When the elementary step cyclo[C(C(CH2)(CH3))CHCHC(CH2)CHCH]* -> cyclo[C(C(CH)(CH3))CHCHC(CH2)CHCH]* + H* on the Ru(0001) surface is calculated with rev-vdW-DF2, the r(C···H) of the scissile bond in the transition structure is 1.57 angstrom, the magnitude of the imaginary vibrational wavenumber at the saddle point, slab kept rigid is 855 cm⁻¹, the total net Bader charge of the adsorbed species in the TS geometry is -0.81 e and the change in forward activation energy on including zero-point energy is -0.11 eV.